single gas-phase pair of neutral V and Lu atoms, lowest electronic state found, positive if the Lu end is positive by scalar-relativistic r²SCAN -> dipole moment at a separation of 1.3 Å -0.58 D, dipole moment at a separation of 1.4 Å -0.31 D, dipole moment at a separation of 1.5 Å 0.02 D, dipole moment at a separation of 1.6 Å 0.30 D, dipole moment at a separation of 1.8 Å 0.07 D, dipole moment at a separation of 2 Å -0.32 D
dissociation of MoOI* into MoO* and I* on Si-terminated hexagonal MoSi2(10-11) by r²SCAN+rVV10//rev-vdW-DF2 (remark: this method puts whole depositions too far uphill; the surface itself rearranges) -> Δ_rE for separately adsorbed species 0.27 eV
second intermediate in the aqueous cleavage of the Sn-O bond of Sn(OH)3-OSn(OH)2CH3 (a cluster model of a tin-oxo resist) by H2O2 (keeping its O-O bond), 3 further explicit waters, etchant at 1 mol/L, a path on which the metal first binds the new group; at this point: with the bond whole and a new group other than water on the metal by ωB97M-V/SMD//B3LYP-D4 -> Sn-O Wiberg bond order (bond to the leaving group) 0.31, IAO net charge q(Sn) of the central atom 1.92 e, leaving O atom charge (IAO) -0.84 e
Sb ad-cluster of 6 atoms on W(110), lowest form found, unreacted with the surface by RPBE (remark: the same calculation in r2SCAN+rVV10 missed its lab check) -> E_b/n relative to isolated adatoms (positive = attractive) -0.17 eV, reaction energy for cluster(N) → cluster(N−1) + isolated adatom, all adsorbed -0.10 eV, mean adsorption energy per atom relative to free atoms (positive = exothermic) 4.00 eV, fragmentation energy, N → 3 + 3 atoms, both fragments adsorbed -0.04 eV
H-terminated Si(001)-(2×1) with one Ga atom in the nearest equivalent surface site not bonded to the reaction site, reaction H* + H* → H2(g) (recombinative desorption) at neighbouring atoms of two dimers in one row (Si-H and Si-H), no H on Ga, 2.36 nm² cell by r²SCAN+rVV10 (remark: this method missed its lab check on barriers) -> activation energy E_a 2.31 eV, activation energy of the reverse reaction starting from the adsorbed products 0.06 eV, effective energy barrier including the desorption step (largest climb from any state to any later state) 2.31 eV
single gas-phase pair of neutral Ca and Ti atoms, lowest electronic state found, relative to the separate atoms by scalar-relativistic r²SCAN (remark: not checked against measurements) -> interaction energy at a separation of 0.5 Å 903.0 eV, interaction energy at a separation of 0.6 Å 534.2 eV, interaction energy at a separation of 0.7 Å 317.6 eV
bare TiN(100) surface, reaction H2 → H* + H* (dissociative adsorption), 1.16 nm² cell by RPBE//r²SCAN+rVV10 (remark: r2SCAN+rVV10 missed its lab check on barriers; its electronic state is in doubt) -> E_a (relative to the adsorbed state) 0.94 eV, maximum uphill energy along the reaction pathway, from any state to any later one 1.02 eV
the gas-phase dissociative electron attachment e⁻ + GaMe(Me-amd) → Ga(Me-amd) + CH3⁻, Me-amd: N,N'-dimethylacetamidinato by B2GP-PLYP-D3(BJ)//ωB97X-D3(BJ) (remark: not checked against measurements) -> thermochemical threshold at 0 K 1.31 eV
gaseous LaCl3(OMe2)⁻, doublet, anion of: trichloro(dimethyl ether)lanthanum by ωB97X-D3(BJ) -> La Hirshfeld charge 0.22 e, minimum Hirshfeld atomic charge q(Cl) -0.43 e, most positive Hirshfeld charge on a single Cl atom -0.41 e, Hirshfeld charge on the dimethyl ether ligand 0.03 e, Hirshfeld spin population ρ_spin(La) 0.86, integrated spin density on each Cl atom (Hirshfeld partitioning) 0.01
isolated Cu(ads) at step B (triangular microfacet) of Ir(111) by r²SCAN+rVV10 (remark: this method missed its lab check on barriers; the program warned about an electronic state) -> activation energy for adatom hopping on the upper terrace 0.169 eV, energy barrier for hops parallel to the step, at its lower edge 0.547 eV, activation energy for hopping down over the step edge, starting at the upper edge 0.419 eV, E_ES (hopping), descent saddle relative to terrace saddle 0.238 eV
one Fe atom on a free-standing pristine HfSe2 monolayer with the octahedral 1T structure by RPBE on r²SCAN+rVV10 geometries (remark: the same calculation in r2SCAN+rVV10 missed its lab check) -> E_bind at the most favourable binding site, free-atom reference, positive when bound 2.99 eV, energy of the transition state for crossing the sheet, with the free atom as zero -0.97 eV
hydroxylated monoclinic HfO2(-111) surface (2.3 terminal OH/nm², 2.3 bridging OH/nm²), Si atom (in C3H9Si; bonded to 3 C, and to O of the surface) of reacted SiMe3(OMe) (split into C3H9Si (on O) and CH3O (on Hf)), coverage 0.76 per nm² by r²SCAN on r²SCAN+rVV10 geometries (remark: other products may be lower) -> Q_Bader of Si (ground state) 2.90 e, net Bader charge of the core-ionized silicon atom, core-hole charge included 2.16 e, increase in the adsorbate's Bader electron population with the core hole (an overestimate of the charge transfer) 0.22
Ni2In3 [P-3m1] by r²SCAN with spin–orbit coupling (remark: not checked against measurements) -> S_F, summed over both spins 20.9 Å⁻², v_F (Fermi-surface average) 7.93 ×10⁵ m/s, electronic density of states at the Fermi energy, N(E_F) 0.316 states/(eV atom)
amorphous In2O3 (a-In2O3), In atom (bonded to 5 O; to 6 O without the defect; 2.56 Å from the defect) at interstitial H (charge -1; as a hydroxyl; nearest metals In at 2.6 Å, In at 2.6 Å, In at 2.8 Å, In at 2.9 Å and In at 3.0 Å) by HSE06 on r²SCAN geometries (remark: such values missed their lab check, which had only other elements; a learned potential made the glass; it may ionize in a larger cell; metals trap two of the electrons, and in HSE06 such forms are almost never as stable as charge +1; includes a lasting rearrangement of the glass) -> QCC C_Q for In-115 -215 MHz
alpha-quartz silicon dioxide [P3221], iron at the silicon position, in its lowest form at each charge by HSEsol (remark: not checked against measurements) -> trap level E_t − E_v (+/0) 0.56 eV, pressure coefficient of the (+1/0) charge transition level with respect to the valence band edge 76 meV/GPa, pressure dependence of the (+1/0) level depth below E_C, d(E_C − E_T)/dP 28 meV/GPa
gold [Fm-3m], unsupported nanowire of diameter 0.56 nm with its axis along [111], made, 10 atoms per repeat by PBEsol on rescaled r²SCAN geometries (remark: not checked against measurements; partly reconstructed from the ideal cut) -> energy per atom relative to the bulk crystal at 0 K 1.000 eV per atom, (E − E_bulk)/A at 0 K (A the nominal surface area) 1.30 J/m^2
CH3OH adsorbed on Mo(111) by detailed balance with unit sticking on rev-vdW-DF2 (remark: this method missed its lab check on binding energies) -> base-10 logarithm of the desorption rate constant in s⁻¹ at 200 °C 6.9, base-10 logarithm of the desorption rate constant in s⁻¹ at 300 °C 8.4, base-10 logarithm of the desorption rate constant in s⁻¹ at 400 °C 9.4
dissociative attachment process e + GeCl3I → I⁻ + GeCl3 in the gas phase by r²SCAN-D4//ωB97X-D3(BJ) (remark: not checked against measurements) -> thermochemical threshold at 0 K -0.57 eV
bare, unpassivated (-111) surface of the monoclinic polymorph of ZrO2, Cl atom (bonded to 2 Zr of the surface) of reacted Si2Cl6 (split into Cl4Si2 (on O and Zr) and 2 × Cl (on Zr)), coverage 0.75 per nm² by r²SCAN on r²SCAN+rVV10 geometries (remark: other products may be lower) -> Q_Bader of Cl (ground state) -0.71 e, net Bader charge of the core-ionized chlorine atom, core-hole charge included 0.01 e, increase in the adsorbate's Bader electron population with the core hole (an overestimate of the charge transfer) 0.22
diamond cubic elemental silicon [Fd-3m], substitutional sulfur, net spin 0 μB at charge +2 and 1 μB at charge +1 by r²SCAN + one-dimensional multiphonon theory with HSE06 coupling (remark: other routes probably dominate; such values missed their lab check badly, and real capture can be far faster) -> direct multiphonon-emission cross section for valence-band hole capture at 300 K, q = +1 2.2e-22 cm²
dissociation of adsorbed AlH2Cl into adsorbed AlH2 and Cl on the Al/Ir-terminated IrAl(110) surface by harmonic transition-state theory on r²SCAN+rVV10//rev-vdW-DF2 (remark: the same calculation in rev-vdW-DF2 missed its lab check on barriers) -> log10 of the reaction probability per gas-surface collision at 300 °C 0.0
the gas-phase dissociation MgCl(NEt2) → Mg(NEt2) + Cl by ωB97M-V//ωB97X-D3(BJ) (remark: not checked against measurements) -> bond dissociation energy at 0 K 5.02 eV
nitrogen-on-oxygen substitutional defect in amorphous indium-gallium-zinc oxide (In:Ga:Zn molar ratio of 2:1:2), at an O site originally bonded to Ga at 1.82 Å, In at 2.17 Å, In at 2.27 Å, In at 2.31 Å by DFT (r2SCAN) (remark: a learned potential made the glass; not checked against measurements, and a related check on crystals missed; a single hole may be bound too weakly; one site in one model) -> trap depth E_c − E_t (+/0) 0.99 eV, trap depth E_c − E_t (0/-) 1.00 eV, trap level E_t − E_v (+/0) 0.22 eV, trap level E_t − E_v (0/-) 0.20 eV
amorphous multicomponent oxide with In, Ga and Zn cations in a mole ratio of 3:1:2, O atom (bonded to 2 In, 1 Ga and 1 Zn; 3.89 Å from the defect) at interstitial H (charge -1; as H on metal; nearest metals Zn at 1.6 Å, In at 2.1 Å, Zn at 2.6 Å, Zn at 2.7 Å and Zn at 3.1 Å) by LAK on r²SCAN geometries (remark: such values missed their lab check; a learned potential made the glass; usually not the lowest form at this charge; the sign means little, as η is near 1) -> nuclear quadrupole coupling constant C_Q of ¹⁷O 2.55 MHz